Compound, Space group, Case, Method, Remark, Result, measured
monoclinic ZrTeSe₄, "C2/m, monoclinic", -, evGW0@r²SCAN, -, calculated band gap E_g 0.99 eV, -
L12 TiAl3, Pm-3m, -, PBEsol, -, volume per atom 15.4 Å³ per atom, -
cubic perovskite BaNbO3, Pm-3m, -, SCAN, -, D(E) averaged from about 0.2 eV below to about 0.2 eV above E_F 0.258 states/eV per atom, -
hexagonal Ta₂Cr₂AlC₃, "P6₃/mmc, hexagonal", -, MGGAC, -, D(E) averaged from about 0.4 eV below to about 0.4 eV above E_F 0.222 states/eV per atom; spin polarisation in the vicinity of the Fermi level -9.70 %; largest local spin magnetic moment μ_spin 1.886 μB, -
rhombohedral Y₂ScTiO₆, "R3̄, rhombohedral", -, PBEsol, -, largest local spin magnetic moment μ_spin 0.677 μB, -
cubic Ba₂PtFeZn₆, "Fm3̄m, cubic", -, r2SCAN, -, a 9.620 Å; volumetric mass density 6.848 g/cm3; mean distance to the closest neighbouring atom 2.549 Å; shortest bond length from Pt to its first coordination sphere 2.498 Å; maximum first-shell bond length around platinum 2.498 Å, -
VCu5, Cmmm, -, PBEsol, -, magnetic moment 0.36 μB per atom, -
tetragonal Li₂BaSiSe₄, "I4̄2m, tetragonal", -, HSEsol, -, calculated band gap E_g 2.76 eV, band gap = 2.47 eV (tetragonal)
Ca2VO4, Pbam, spins alternating (010) planes, rMS-RPBEl, -, magnetic moment 0.00 μB per atom, -
rhombohedral Ta₃WS₆, "R3, rhombohedral", -, PBEsol, -, D(E) averaged from about 0.2 eV below to about 0.2 eV above E_F 0.519 states/eV per atom, -
trigonal Rh₅PtNi₄, "P3m1, trigonal", -2.4% uniaxial strain along [0001], r2SCAN, doubtful, strain energy per atom 7.821 meV per atom; uniaxial tensile stress (negative in compression) -7.652 GPa, -
monoclinic MnRuSi, "Cm, monoclinic", -, r2SCAN, doubtful, magnetic moment 0.00 μB per atom, -
tetragonal Mn₂GeAl, "P4/mmm, tetragonal", -, PBEsol+SOC, -, magnetic moment 0.64 μB per atom, -
tetragonal Co₃Ni₂, "P4/mmm, tetragonal", -, MACE-MPA-0 (machine-learned potential), -, bulk modulus B 221 GPa, -
trigonal CdBe₂ZnS₄, "P3m1, trigonal", -, PBEsol, -, ΔH_f -0.80 eV per atom, -
InSb2Se, P-1, -, LDA, doubtful: it includes the strain energy of another functional's geometry, ΔH_f -0.14 eV per atom, -